First-principles data

When the (10-10) facet of IrRhPd (P-3m1, trigonal) (9.4 Å thick film) is calculated with r2SCAN+SOC, the DOS near E_F (about ±0.2 eV) is 1.371 states/eV per atom.
When Mg2LaZn2 (I4/mmm, tetragonal) is calculated with r2SCAN+SOC, the DOS near E_F (about ±0.2 eV) is 0.778 states/eV per atom.